Simulation summary

Formula  Symmetry  Case  Method  Electron affinity [eV]
CuPt-ordered GaP0.5As0.5(11-20) surface  R3m  8.0 Å film  HSE06@PBE  3.71
Ca3S2Se  P-6m2  (11-20) surface, 8.0 Å film  DFT-LDA  2.73